- PtAuAg2(010) (C2/m), film thickness 4.2 Å: r2SCAN vacuum work function 4.6 eV
- NiSnBi (R-3m), (11-20) surface, 4.2 Å film: LDA (remark: doubtful) vacuum work function 4.4 eV